We ran HSE06 on r2SCAN geometries on an O atom (bonded to 3 In at 2.09 to 2.14 Å) in amorphous In-Ga-Zn-O (In:Ga:Zn = 2:1:1) (quenched structure 6, no defects) (remark: such values missed their lab check; a learned potential made the glass) and found that its quadrupole coupling C_Q of ¹⁷O is 4.03 MHz.
We ran PBE0-D3(BJ)//ωB97X-D3(BJ) on the gas-phase dissociative ionization e⁻ + ScCl3(NHMe2) → ScCl3 + HNMe2⁺ + 2 e⁻ (remark: not checked against measurements) and found that its thermochemical threshold energy at 0 K is 9.83 eV.
When thermal ALD of Ru on Ru(0001) from RuCl4, then H2 (doses: 10 Pa for 2 s then 100 Pa for 10 s, with 5 s purges) is calculated with a mean-field microkinetic model on rev-vdW-DF2 (worse than guessing on published processes) (remark: this model missed its lab check; rests on which adsorbates are assumed to crowd each other; by-products leave only because the model's crowding weakens their binding), the lowest temperature of the ALD window (scanned from 50 to 400 °C) is 175 °C and the highest temperature of the ALD window (scanned from 50 to 400 °C) is 225 °C.
We ran r2SCAN on SiGe (space group F-43m) doped with 7.3×10²⁰ cm⁻³ C occupying 3.12% of the Si sublattice (ordered alloy, periodically repeated neutral dopants, lattice constants fixed at the undoped r2SCAN values, no SOC) (remark: not checked against measurements) and found that its band velocity relative to the undoped band's (corrected for the array's band folding, conduction band, at the level that one electron per dopant would reach) is 0.90, its spectral weight kept by the unfolded band (conduction band, at the level that one electron per dopant would reach) is 74 %, its share of the band on C (conduction band, at the level that one electron per dopant would reach) is 5.0 % and its share of the band on the replaced atom before doping (conduction band, at the level that one electron per dopant would reach) is 1.5 %.
We ran HSE06 on r2SCAN geometries on an O atom (bonded to 2 In and 2 Zn; 2.90 Å from the defect) at interstitial H (charge -1; as H on metal; nearest metals In at 1.7 Å, Ga at 2.5 Å, Ga at 2.6 Å, Zn at 3.2 Å and Ga at 3.3 Å) in amorphous In-Ga-Zn-O (In:Ga:Zn = 2:2:1) (remark: such values missed their lab check; a learned potential made the glass; usually not the lowest form at this charge; includes a lasting rearrangement of the glass) and found that its quadrupole coupling C_Q of ¹⁷O is 1.24 MHz.
We ran CCSD(T)//ωB97X-D3(BJ) on the gas-phase dissociative electron attachment e⁻ + BEt → B + C2H5⁻ (remark: not checked against measurements) and found that its thermochemical threshold energy at 0 K is 3.92 eV.
When the rupture of the Si–N linkage upon HF$_2$⁻ attack on Si(NH$_2$)$_2$F–NHSiH$_3$ (a molecular model of silicon nitride) in aqueous media (no further explicit waters, etchant at 1 mol/L, associative path) is calculated with PBE0-D3(BJ)/SMD//B3LYP-D4 (remark: this method missed its lab check; the change with temperature is unreliable; probably overstates the barrier, as another protonated group would leave first; with so few waters the separated reactants lie too high, so the etchant seems too reactive; ωB97M-V's Si-N barriers are far below those from measured etch rates), the log10 of the Eyring rate per bond in s⁻¹ (80 °C, 1 mol/L of etchant) is 4.6.
We ran r2SCAN with semicore states on the 14 Ga atoms in amorphous In-Ga-Zn-O (In:Ga:Zn = 2:1:2) (quenched structure 1, no defects) (remark: such values missed their lab check; a learned potential made the glass) and found that its mean size of the quadrupole coupling C_Q of ⁷¹Ga (over all) is 16.8 MHz, its mean size of the quadrupole coupling C_Q of ⁷¹Ga (over the 9 bonded to 4 O) is 16.0 MHz and its mean size of the quadrupole coupling C_Q of ⁷¹Ga (over the 5 bonded to 5 O) is 18.2 MHz.
When an In atom (bonded to 5 O; to 6 O without the defect; 3.95 Å from the defect) at interstitial H (charge -1; as a hydroxyl; nearest metals In at 2.7 Å, In at 2.8 Å, In at 2.9 Å, In at 3.0 Å and Zn at 3.1 Å) in amorphous In-Ga-Zn-O (In:Ga:Zn = 3:1:1) is calculated with r2SCAN (remark: such values missed their lab check, which had only other elements; a learned potential made the glass; metals trap two of the electrons, and in HSE06 such forms are almost never as stable as charge +1; includes a lasting rearrangement of the glass), the quadrupole coupling C_Q of ¹¹⁵In is 158 MHz and the field-gradient asymmetry η is 0.69.
We ran PBEsol on Cl substituting for Si at the coincidence interface of tetragonal WSi2(110) with Ta-terminated WC-type TaN(0001) (one solute atom per 0.71 nm², matched at 4:9 surface cells, rotated by 0.2°, TaN strained by 3.1% and 2.3%) (remark: not checked against measurements; an idealized interface, with no sites tried inside the TaN) and found that its segregation energy from a substitutional site in bulk WSi2 (negative if bound) (most stable site) is -1.42 eV.
We ran PBEsol on randomly located oxygen interstitial defects (O_i) in cubic Ta (tantalum) (space group #229) (6.0 defects per 100 lattice sites) and found that its root-mean-square displacement of the atoms from their lattice sites is 0.15 Å, its largest principal strain against the perfect crystal at equal volume (in any cell, uncertain by up to 2 points) is 0.7 % and its mean number of Ta neighbors of an interstitial is 6.
When the gas-phase reaction Al(CH3CH(CH3)O)(CH3)2 + SiH3NHSiH3 → Al(CH3CH(CH3)O)(N(SiH3)2)(CH3) + CH4 (second reactant: a molecular model of an imide bridge; surface modeled: silicon nitride) is calculated with r2SCAN-D4//ωB97X-D3(BJ) (remark: not checked against measurements), the reaction enthalpy at 298 K is -114.4 kJ/mol.
We ran rev-vdW-DF2 on r2SCAN+rVV10 geometries on one H2 molecule in SiOₓ (amorphous, x = 1.75, cell formula Si$_{40}$O$_{70}$) (most stable site in a single supercell, center 3.08 Å from the nearest unperturbed host atom, shortest guest–host distance d(H–O) = 2.72 Å) (remark: not checked against measurements; the glass is a bond-switching model) and found that its solution energy (from the free gas, negative if bound) is -0.14 eV.
When a Zn atom (with a share of the trapped electrons; neighbours O at 2.02, 2.03 and 2.47 Å; nearest metal Zn at 2.41 Å; 2.78 Å from the defect) at interstitial H (charge -1; as a hydroxyl; nearest metals Ga at 2.5 Å, Ga at 2.5 Å, Zn at 2.5 Å, Zn at 2.6 Å and Zn at 2.8 Å) in amorphous GaZnO_x (Ga/Zn = 1/1) is calculated with r2SCAN (remark: not checked against measurements; a learned potential made the glass; metals trap two of the electrons, and in HSE06 such forms are almost never as stable as charge +1; without the cell's charged background, about 0.2 eV higher per unit of positive charge; with the core hole its sign may differ), the initial-state Zn 1s binding-energy shift (relative to its element's mean in the defect-free film) is 0.64 eV and the initial-state Zn 1s binding-energy shift (relative to the same atom without the defect) is 0.03 eV.
We ran r2SCAN+rVV10 on the band of the O-H stretch of weakly hydrogen-bonded OH bonded to Si (the lower in wavenumber of 2 such; one mode per cell) at the reacting site before the step O-HfCl3* + NH3 → O-HfCl2(NH2)* + HCl (earlier: HfCl4 binds at O-H and loses Cl as HCl) on (101)-oriented alpha-cristobalite SiO$_2$ with 4.9 Q3 Si-OH surface sites per nm² (cell covering 1.6 square nanometres) (remark: not checked against measurements) and found that its infrared intensity (per cell, field normal to the surface) is 110 km/mol.
When amorphous indium gallium zinc oxide (In:Ga:Zn = 1:2:1 in atomic ratio) with interstitial oxygen (at a site where it rests at charge 0 as a peroxide ion, with O bonded to Ga at 1.91 Å, Ga at 2.11 Å, and O bonded to Ga at 1.95 Å, Zn at 2.03 Å, Fermi level at the conduction band minimum, against ½O2) is calculated with DD-PBE0 (remark: a learned potential made the glass; not checked against measurements, and a related check on crystals missed; one site in one model; includes a lasting rearrangement of the glass), the formation energy (charge -2) is -1.99 eV.
We ran r2SCAN on r2SCAN+rVV10 geometries on wurtzite Al$_{0.833}$Yb$_{0.167}$N, 180° domain wall, (10$\bar{1}$0) wall plane (IDB*-type inversion domain wall (zigzag), one random occupation of a 216-site cell) (remark: not checked against measurements) and found that its wall energy is 192 mJ/m² and its mean barrier for the wall to move one step, held flat is 489 mJ/m².
When the reaction NH3(g) + CH3* → NH2* + CH4(g) (exchange with a surface group; the molecule's H atom bonds to the surface group's C atom, and the rest of the molecule stays on the surface) at a surface Ga atom on otherwise clean Al0.25Ga0.75N(10-10) (a neighbouring N bears H, 1.29 nm² cell) is calculated with r2SCAN+rVV10 (remark: one random arrangement of the alloy; the saddle covers only a later part of the step), the H-C distance at the transition state (a bond that the reaction forms) is 1.32 Å, the N-H distance at the transition state (a bond that the reaction breaks) is 1.45 Å, the Ga-C distance at the transition state (a bond that the reaction breaks) is 3.85 Å and the lower bound on the transition state's imaginary frequency is 1100 cm-1.
When the gas-phase dissociative electron attachment e⁻ + HfI(NMe2)2 → Hf(NMe2)2⁻ + I is calculated with r2SCAN-D4//ωB97X-D3(BJ) (remark: not checked against measurements; includes a large, rough spin-orbit shift), the thermochemical threshold energy at 0 K is 3.87 eV.
When the reaction AlHI$_2$(a) → AlHI(a) + I(a) on Al-terminated γ-TiAl(110) is calculated with RPBE//rev-vdW-DF2, the activation barrier from the adsorbed reactant is 0.23 eV and the energy of the transition state relative to the gas-phase reactant is -1.31 eV.
We ran r2SCAN+rVV10 on rev-vdW-DF2 geometries on one Ir atom on free-standing monolayer 1H-TaS2 with O in place of one S of the upper face (remark: not checked against measurements; a trap on the path costs more to leave; from below, a trap on the path costs more to leave; noisy, as this method makes the sheet falsely magnetic) and found that its barrier to pass through the sheet from where it lands (from above) is 1.91 eV and its barrier to pass through the sheet from where it lands (from below) is 2.33 eV.
When the reaction GaF$_2$I(g) + e⁻ → GaF$_2$⁺(g) + I(g) + 2e⁻ is calculated with B2GP-PLYP-D3(BJ)//ωB97X-D3(BJ) (remark: not checked against measurements), the thermochemical threshold energy at 0 K is 12.20 eV.
When the gas-phase dissociation (SiMe2OMe)2O → CH3Si(O)(CH3)OCH3 + SiMe2(OMe) (parent molecule: 1,3-dimethoxytetramethyldisiloxane) is calculated with PBE0-D3(BJ)//ωB97X-D3(BJ) (remark: not checked against measurements), the bond dissociation energy at 0 K is 5.78 eV.
We ran ωB97M-V//ωB97X-D3(BJ) on the gas-phase dissociation GeHMe2Cl⁺ → GeHMeCl + CH3⁺ (remark: not checked against measurements) and found that its dissociation energy at 0 K is 3.30 eV.